First-principles data

Measurements on ZnV2O4 (phase not stated) find an ordered moment of 0.8 μB (for V, 4.2 K). ZnV2O4 in R3m (ferromagnetic (11-20) sheets with alternating magnetization) was studied in vdW-DF2 (remark: doubtful: the cells may be in different spin or electronic states, so their differences needn't come from the stated change), where its average DOS within approximately ±0.4 eV of the Fermi level equals 0.398 states/eV per atom, its spin polarisation of the electronic states near the Fermi level equals 25.68 % and its maximum spin magnetic moment on a single atom equals 1.257 μ_B.

BaV2HfO6 in P4/mmm was studied in r²SCAN, where its average DOS within approximately ±0.2 eV of the Fermi level equals 0.206 states/eV per atom, its spin polarisation of the electronic states near the Fermi level equals 94.02 % and its maximum spin magnetic moment on a single atom equals 1.737 μ_B.

ScTi2BiO6 in I4mm was studied in r²SCAN, where its unit-cell parameter a equals 3.863 angstrom, its unit cell dimension c equals 19.82 angstrom, its mass per unit volume equals 5.003 g/cm3 and its mean nearest-neighbour (NN) spacing equals 1.959 angstrom.

Within revTPSS, ScGa2 in P6/mmm is found to have a formation enthalpy of -0.65 eV atom⁻¹.